DFT results

compound, case, theory, remark, ΔE relative to the polar Pca2_1 film [meV per formula unit]
polar orthorhombic (Pca21) HfO2, "clamped to the polar phase's (001) plane at 0% biaxial strain, in its own lowest orientation", DFT (LDA), not checked against measurements, 0.0
t-phase Hf0.5Zr0.5O2 (P42/nmc) with 6.25% Gd (cation-site basis) and 1.56% compensating O vacancies (O-site basis), "clamped to the polar phase's (001) plane at -2% biaxial strain, in its own lowest orientation, one quasi-random Hf15Zr15Gd2O63 cell", DFT (LDA), the same calculation in r2SCAN+rVV10 missed its lab check, -12.1